{"compound": "MgScAlO4", "space_group": "R3m", "system": "(11-20) surface, 4.9 Å film", "method": "PBEsol", "IP [eV]": 5.48}